DFT results

Formula	Symmetry	Case	Functional	Remark	Result
CaY2GaO	P4/mmm	-	DFT (r2SCAN)	-	mean density of states in a window of roughly ±0.4 eV centred on EF 0.410 states/eV per atom; Voigt–Reuss–Hill shear modulus 57.85 GPa; Young's modulus E in the Hill approximation 139.9 GPa; C11 170.7 GPa; C12 45.61 GPa; C13 36.13 GPa
Ga12Al4AsN13P2	P3m1	far pair	DFT (PBEsol)	-	mean density of states in a window of roughly ±0.4 eV centred on EF 0.042 states/eV per atom
La2RuNi3Si4	P-4m2	Fe substituting for Ru, 1 in 4	DFT (PBEsol)	-	mean density of states in a window of roughly ±0.4 eV centred on EF 0.536 states/eV per atom
LaYAgCu	P4mm	Cd incorporated on the Cu sublattice (CdCu), 1 in 8	hybrid DFT (HSE06)	-	mean density of states in a window of roughly ±0.4 eV centred on EF 0.672 states/eV per atom
TaWMo2Se8	Cm	neutral interstitial Mo (Mo_i), 24-atom cell	DFT (r2SCAN)	doubtful: the cells may differ in a second way, such as a distortion that only some of them made, so their differences needn't come from the stated change	mean density of states in a window of roughly ±0.4 eV centred on EF 0.218 states/eV per atom
Ir4Ni	C2/m	-	rVV10	-	mean density of states in a window of roughly ±0.4 eV centred on EF 1.159 states/eV per atom
W2NCl8	P-1	C substituting for N, 1 in 4	DFT-LDA	-	mean density of states in a window of roughly ±0.4 eV centred on EF 0.524 states/eV per atom
Pd2NiAu	P4/mmm	-	hybrid DFT (HSE06)	-	mean density of states in a window of roughly ±0.4 eV centred on EF 0.361 states/eV per atom; spin polarization near the Fermi level -39.35 %; largest on-site spin moment 1.420 Bohr magnetons
GdNiZn	P31m	Ag substituting for Ni (9-fold site), 1 in 9	DFT (r2SCAN)	-	mean density of states in a window of roughly ±0.4 eV centred on EF 0.642 states/eV per atom; spin polarization near the Fermi level 8.46 %; total spin moment per cell 66.72 Bohr magnetons; largest on-site spin moment 6.904 Bohr magnetons
AlB2-type TaB2	P6/mmm	P incorporated on the B sublattice (PB), 1 in 16	hybrid DFT (HSE06)	-	mean density of states in a window of roughly ±0.4 eV centred on EF 0.291 states/eV per atom
CaAu2GaGe	P4/nmm	neutral Ge vacancy (VGe), 30-atom cell	HISS	-	mean density of states in a window of roughly ±0.4 eV centred on EF 0.345 states/eV per atom
Ir2HgO6	P-31m	-	DFT (r2SCAN)	-	mean density of states in a window of roughly ±0.4 eV centred on EF 0.590 states/eV per atom; spin polarization near the Fermi level -6.21 %; largest on-site spin moment 0.598 Bohr magnetons
mitrofanovite Pt3Te4	R-3m	Ir substituting for Pt (next to 3 Pt and 3 Te), 8.33% Ir	DFT (PBEsol)	-	mean density of states in a window of roughly ±0.4 eV centred on EF 0.353 states/eV per atom
Ru3Co5Si8	R3	Pt incorporated on the Co sublattice (PtCo) (next to 7 Si), 1 in 10	BLYP	doubtful: the average over energy may be far from the value at the Fermi level itself, and can even change the other way	mean density of states in a window of roughly ±0.4 eV centred on EF 0.564 states/eV per atom
ordered Mg0.5Cd0.5Pt2Ga	Cmmm	-	DFT-LDA	-	mean density of states in a window of roughly ±0.4 eV centred on EF 0.289 states/eV per atom
Mo4NiCuAl10	Pmmm	Zn substituting for Al (next to 6 Al, 2 Cu and 4 Mo), 1 in 20	r2SCAN+rVV10	-	mean density of states in a window of roughly ±0.4 eV centred on EF 0.332 states/eV per atom; spin polarization near the Fermi level -41.07 %; total spin moment per cell 1.977 Bohr magnetons; largest on-site spin moment 0.682 Bohr magnetons
Zr4AlC2Sb	P-6m2	neutral Zr vacancy (VZr) (site 2 of 2), 32-atom cell	MVS	-	mean density of states in a window of roughly ±0.4 eV centred on EF 0.454 states/eV per atom
TaNbMoAl9	Cm	neutral Al vacancy (VAl) (next to 8 Al, 2 Nb and 2 Ta), 36-atom cell	MS-B86bl	-	mean density of states in a window of roughly ±0.4 eV centred on EF 0.243 states/eV per atom; total spin moment per cell 0.002 Bohr magnetons; largest on-site spin moment 0.000 Bohr magnetons
TiNbCu	P4/nmm	-	DFT (PBEsol)	-	mean density of states in a window of roughly ±0.4 eV centred on EF 0.849 states/eV per atom; Voigt–Reuss–Hill shear modulus 58.14 GPa; Young's modulus E in the Hill approximation 154.7 GPa; C11 209.1 GPa; C12 128.1 GPa; C13 112.8 GPa
Nb2C	P-3m1	Al substituting for Nb, 1 in 18	r2SCAN-L	-	mean density of states in a window of roughly ±0.4 eV centred on EF 0.463 states/eV per atom
Au2In2SnSb	P-4m2	Pb substituting for Sb, 1 in 4	hybrid DFT (HSE06)	-	mean density of states in a window of roughly ±0.4 eV centred on EF 0.366 states/eV per atom
Sn3Ge5Si4	Pm	B substituting for Si (next to 3 Ge and 1 Si), 25% B	DFT (PBEsol)	-	mean density of states in a window of roughly ±0.4 eV centred on EF 0.181 states/eV per atom
ordered Zr0.75Ti0.25N	I4/mmm	P incorporated on the N sublattice (PN) (next to 1 Ti and 5 Zr), 1 in 16	hybrid DFT (HSE06)	-	mean density of states in a window of roughly ±0.4 eV centred on EF 0.331 states/eV per atom
Cu4Al3	R-3	-	DFT (PBEsol)	-	mean density of states in a window of roughly ±0.4 eV centred on EF 0.197 states/eV per atom